EtOH adsorbed on hydroxylated α-Al2O3(0001), with 5.1 terminal OH and 5.1 bridging OH per nm² (coverage 0.73 per nm², intact) was studied in RPBE-D3//r²SCAN+rVV10 (remark: not checked against measurements; a bond of the surface opens), where its adsorption energy (negative if bound) equals -0.98 eV.

Within PBEsol on r²SCAN geometries, the F primary knock-on atom (PKA) in AlF3 (α-AlF3 structure, bonded to 2 Al, 176-atom cell at 0 K, kicked along [-0.81 -0.19 1 0.1], 79° from pointing at a bonded neighbour, on a line that passes 0.8 Å from the F atom 3.3 Å ahead, one trajectory after a recoil of 35.7 eV) (remark: not checked against measurements) is found to have a potential energy over the perfect crystal's (at the trajectory's highest frame) of 23.32 eV.

Within r²SCAN-D4//ωB97X-D3(BJ), the gas-phase dissociative electron attachment e⁻ + Ti(OMe)4(OMe2) → Ti(OMe)4⁻ + Me2O (remark: not checked against measurements) is found to have a thermochemical threshold energy at 0 K of 0.33 eV.

C_i near SiO2/4H-SiC on the polar (0001) and (0001̄) faces (model 3) (4.8 Å into the amorphous SiO2 from interface 1, the Si face, (0001), of 4H-SiC against SiO2, bonded to 1 O + 1 Si at charge +2, bonded to 1 O + 2 Si at charge -2) was studied in HSE (remark: one site in one model; its depth differs with its charge; this method missed its lab check), where its isotropic C-13 hyperfine coupling of the atom with the most spin (charge state -1) equals 43.0 MHz.

Within r²SCAN with a full core hole, an O atom (neighbours Ga at 2.02 Å (which has 5 O), In at 2.08 Å (6 O), In at 2.14 Å (6 O), In at 2.64 Å (6 O)) in In-Ga-O in the amorphous phase (In:Ga at. ratio 3:1) (defect-free, quenched sample 5, 1 eV broadening, energy scale calibrated to ZnO's measured peak) (remark: such values missed their lab check; a learned potential made the glass) is found to have an onset of the O K-edge absorption (where the cross-section reaches 0.25 Mb) of 531.40 eV, a centroid of the O K-edge absorption (over 528 to 548 eV) of 538.61 eV, a peak energy of the O K-edge absorption (1st of 2 peaks) of 532.7 eV and a peak energy of the O K-edge absorption (2nd of 2 peaks) of 540.1 eV.

The etch step (*O)2Si(OH)2 + HF(g) + NH3(g) → (*O)SiF(OH)2 + *OH + NH3(g) (HF breaking the Si-O back bond, with NH3 as the proton's relay) on OH-covered amorphous SiO2 (4.1 nm⁻²) (at a site where one Si atom starts bonded to O at 1.60, O at 1.63, O at 1.64, O at 1.64 Å, 1.45 nm² cell) was studied in HSE06-D3(BJ)//r²SCAN+rVV10 (remark: not checked against measurements; one patch of a glass that a learned potential made; one site of one small amorphous model; the surface is metastable, as it has a lower form), where its reaction energy (from the separated reactants to the separated products) equals -0.46 eV, its reaction energy (from the separated reactants to the separated products, at the best site found) equals -0.73 eV and its reaction energy (from the separated reactants to the adsorbed products, before desorption) equals -1.17 eV.

Within HSE, Zn on Ga's site next to a vacancy of As in zinc-blende GaAs (F-43m) (charge -1, spin 1/2, about Cs symmetry, nucleus: As with 4 Ga at 2.44 to 2.52 Å, 5.96 Å from the atom with the most spin, mean of 2 alike) (remark: this charge is never the stable one; the isotropic part lacks core polarization; in a test radical the isotropic part was over 25% off the all-electron value) is found to have an isotropic ⁷⁵As hyperfine coupling a of 117 MHz and an axial ⁷⁵As hyperfine coupling b (A∥ = a + 2b) of 7.55 MHz.

Within HSE, a silicon-on-carbon antisite defect adjacent to oxygen at an interstitial site in 4H-SiC (on the hexagonal site of C, net spin 0 μB at charge +2 and 1 μB at charge +1, in a metastable form at charge +1) (remark: one charge is never the lowest (negative U); such barriers missed their lab check, and real ones can be far lower) is found to have a classical capture barrier from the configuration-coordinate curves (hole capture at charge +1) of 0.13 eV and a Marcus capture barrier (hole capture at charge +1) of 0.11 eV.

gaseous In(CF3) (name: (trifluoromethyl)indium) was studied in binary-encounter-Bethe (BEB) theory on G0W0 levels//ωB97X-D3(BJ) (remark: not checked against measurements), where its electron energy at the peak of the ionization cross section equals 103 eV.

Within RPBE on r²SCAN+rVV10 geometries, a ferroelectric Pca2_1 HfO2(001) film sandwiched between Ti-terminated TiN(111) electrodes under short-circuit conditions (8 cation planes thick, rock-salt TiN strained to fit the film, abrupt single-domain model, polarization counted from cubic fluorite, with 1/2 F added for each outermost cation at its top interface, polarized away from the top interface) (remark: not checked against measurements) is found to have a shift of the top interface's electron barrier from the stoichiometric interface's of 0.18 eV.

A surface Hf atom (bonded to 6 O, and to S of the adsorbate; 2.0 Å below the adsorbate-free surface's top heavy atom) beside intact adsorbed EtSH on hydroxylated m-HfO2(-111) with 2.3 terminal OH, 2.3 bridging OH and 2.3 H2O per nm² (coverage 0.76 per nm²) was studied in PBEsol ΔSCF on r²SCAN+rVV10 geometries (remark: its lab check passed, but had no case like this; less sure for a transition metal in a compound), where its core-level Hf 4f7/2 binding-energy shift (relative to the substrate's own line) equals 0.18 eV.

A C atom (in CH3; bonded to 3 H, and to Ge of the surface) of reacted InMe3 (split into C2H6In (on Ge) and CH3 (on Ge)) on Ge(100)-(2×1), with one H on each dimer atom (coverage 0.78 per nm²) was studied in r²SCAN ΔSCF on r²SCAN+rVV10 geometries (remark: its lab check passed, but had no case like this; other products may be lower), where its core-level C 1s binding energy (from the vacuum level of the adsorbate-free surface, calibrated to one measured line) equals 289.09 eV.

Platinum at an interstitial site in tetragonal Ti2CN (I4_1/amd) (an ordered alloy) was studied in optB86b-vdW on r²SCAN geometries (remark: not checked against measurements; it pushes an atom of N off its site), where its solution energy (against bulk Pt) equals 9.02 eV.

Within r²SCAN, Si on Hf's site near the interface of amorphous HfO2 on amorphous SiO2 (0.3 Å into the amorphous HfO2 from interface 2, at a site bonded to 7 O) (remark: one site in one model; not converged with the cell's size; the same calculation in HSE06 missed its lab check) is found to have an effective correlation energy U (charge 0) of 4.54 eV and an effective correlation energy U (charge -1) of -0.57 eV.

Within r²SCAN on r²SCAN+rVV10 geometries, one NH3 molecule in amorphous-phase TiSi2O6 (at one cell's bottleneck, in a ring of 5 Ti, 7 Si and 12 O atoms, centred 1.95 Å from the nearest atom of the undisturbed glass, closest contact H to O 2.20 Å) (remark: not checked against measurements; a learned potential made the glass; a lower path may be missing) is found to have a barrier to permeation (highest point of the easiest path through the glass, relative to the free gas) of 0.30 eV and a barrier to diffusion (highest point of the easiest path through the glass, relative to the lowest site) of 1.30 eV.

Si2Cl6 on CoSi2(111), Si-terminated, precovered with iPr-dad (0.7 nm⁻²) (1.49 nm² cell, iPr-dad: 1,4-diisopropyl-1,4-diazabutadiene) was studied in RPBE//rev-vdW-DF2 (remark: the same calculation in rev-vdW-DF2 missed its lab check on clean surfaces; the clean surface's cell may differ in width), where its change in adsorption energy from the clean surface (positive if weaker) equals -0.08 eV.